Computed values

Calculations on AlGeS₂ [No. 166] with PET-OMAD-S (machine-learned potential) yield a lowest Γ-point phonon frequency excluding acoustic modes (imaginary reported as negative) of 98.56 cm⁻¹.
With DFT-HSE06, we obtain for Zn2Cd3S2Te3 [Imm2] a theoretical E_gap of 1.40 eV.
Calculations on NaAlPH [P63mc] (at 7.5 GPa) with DFT-HSE06 yield a theoretical E_gap of 2.86 eV.
With DFT-r2SCAN, we obtain for LaRh2Pd4 [I4/mmm] an electronic density of states near the Fermi level (within about 0.2 eV) of 0.927 states/eV per atom.
With BEEF-vdW, we obtain for B₂CoNi [No. 38] a formation energy of -0.28 eV per atom.
With MS-PBEl, we obtain for B2 RhAl [Pm-3m] a cell volume per atom of 13.3 Å^3/atom.
Calculations on Nb₂TaV₂ [No. 8] with BEEF-vdW yield an electronic density of states near the Fermi level (within about 0.4 eV) of 1.539 states/eV per atom and an enthalpy of mixing ΔH_mix from the I4/m end members TaNb₄ and TaV₄ of 41.17 meV atom⁻¹.
Calculations on Hf3TaIn8 [I4/mmm] with HSE03 yield an electronic density of states near the Fermi level (within about 0.4 eV) of 0.502 states/eV per atom and an enthalpy of mixing ΔH_mix from the P4/mmm end members HfIn₂ and TaIn₂ of 3.243 meV atom⁻¹.
With DFT-PBEsol, we obtain for Ba₂BrLuO₃ [No. 129] a formation energy of -3.00 eV per atom.
With PET-OMAD-S (machine-learned potential), we obtain for Mo₂NbRu [No. 44] a cell volume per atom of 15.4 Å^3/atom.
Calculations on Mn3Ir [Pm-3m] with rMS-RPBEl (remark: doubtful) yield a cell volume per atom of 11.7 Å^3/atom.
Calculations on InLu₂OSc [No. 123] with r2SCAN+rVV10 yield a formation energy of -1.56 eV per atom.